Calculated properties

A gain peak (mostly the Si-O stretch of O bonded to Hf and Si) in the infrared difference spectrum (after less before, reacting groups only, field normal to the surface, 20 cm-1 line width) of the step O-H* + (O)2Hf(NEtMe)2* → (O)3Hf(NEtMe)* + HNEtMe (earlier: Hf(NEtMe)4 binds at O-H and loses NEtMe as HNEtMe, then the grafted group loses NEtMe as HNEtMe to another O-H) on amorphous SiO2 surface with 4.1 OH groups per nm² (1.5 nm² cell) was studied in r²SCAN+rVV10 (remark: not checked against measurements; one small patch, and a learned potential made the glass; the product may have lower forms), where its IR intensity increase ΔI per cell, as one line of the same peak height equals 270 km/mol.